First-principles data

We ran r²SCAN on Ni6Sn2Si [P-62m, No. 189] and found that its bulk modulus is 156 GPa.
When LiNiCuAl [F-43m, No. 216] is calculated with r²SCAN, the bulk modulus is 114 GPa.
When Zr4C3N [Pm-3m, No. 221] is calculated with r²SCAN, the bulk modulus is 241 GPa.
We ran r2SCAN+U on NiMnF6 [R-3, No. 148] and found that its bulk modulus is 40 GPa.
We ran r²SCAN on LaGd2Au2In [P-3m1, No. 164] and found that its bulk modulus is 68 GPa.
When NiGa [P213, No. 198] is calculated with PBE, the bulk modulus is 143 GPa.
We ran r²SCAN on defect chalcopyrite mercury gallium telluride and found that its bulk modulus is 31 GPa.
We ran r²SCAN on Eu2NiCuAs2 [Imm2] and found that its bulk modulus is 79 GPa.
We ran r²SCAN on LaRe4Si2 [Cmmm, No. 65] and found that its bulk modulus is 177 GPa.
We ran r2SCAN+U on HoCrTeO6 [P-31c, No. 163] and found that its bulk modulus is 168 GPa.
When V5Ga2Ge [I4/mcm] (no spin) is calculated with PBE, the bulk modulus is 165 GPa.
We ran r2SCAN+rVV10 on BaZrN2 [P4/nmm] and found that its bulk modulus is 111 GPa.
When TaMn2 [Fd-3m] (no spin) is calculated with PBE, the bulk modulus is 260 GPa.
When antiperovskite Li3HS is calculated with PBE, the bulk modulus is 44 GPa.
We ran r²SCAN on VMn3 [Fm-3m, No. 225] and found that its bulk modulus is 89 GPa.
When ScRuSn [P-62m, No. 189] is calculated with r²SCAN, the bulk modulus is 133 GPa.